formula  space group  case  theory  result
InAl2N3  Cm  -1.6% biaxial strain in the (100) plane  GGA-PBE  longest distance from Al to its first shell of neighbours 1.977 Å; strain normal to the (100) plane 1.248 %
ordered W0.5Mo0.5O3  Cmm2  -  HSE06@PBE  calculated band gap 2.7 eV